{"compound": "In3ScS6", "space_group": "R3, #146", "method": "r²SCAN+rVV10", "mass per unit volume [g cm⁻³]": 4.43, "signed distance to the hull of all other phases (positive above) [meV/atom]": 28, "cohesive energy Ec [eV/atom]": 4.15}
{"compound": "ZnCu6Ge", "space_group": "P-6m2, #187", "method": "optB86b-vdW", "atomic volume [Å³ per atom]": 12.3}